Calculated properties

Q: What does GGA-PBE give for MgCr2Se4 [Fd-3m] (at 5 GPa)?
A: The bulk modulus is 88 GPa.